According to PBEsol, CuFe2IO6 in R3 has a ΔE_f of -0.76 eV atom⁻¹. At the PBEsol level, AgCdScY in F4̄3m, no. 216 shows a lowest optical phonon frequency at Γ (imaginary shown as negative) of 65.93 cm^-1. According to optB88-vdW, CoFeNbSi in F4̄3m, no. 216 has a magnetization M of 0.50 μ_B/atom. According to HLE16, GaCdCuS₃ in Cm, no. 8 (remark: doubtful) has a directionally averaged hole effective mass (harmonic mean) of 1.176 m_e.